Simulation summary

| Crystal | Space group | Functional | Result |
|---|---|---|---|
| YPdAs₂ | I4/mmm | r2SCAN | mean Bader atomic volume of yttrium 15.1 Å³; mean Bader atomic volume of palladium 17.3 Å³; mean Bader atomic volume of arsenic 23.2 Å³ |
| Ca₆Ir₂Ag | Immm | r2SCAN | interband imaginary permittivity ε″ at 0.5 eV 55; interband imaginary permittivity ε″ at 0.75 eV 39; interband imaginary permittivity ε″ at 1 eV 28; interband imaginary permittivity ε″ at 1.25 eV 22; interband imaginary permittivity ε″ at 1.5 eV 19; interband imaginary permittivity ε″ at 2 eV 13 |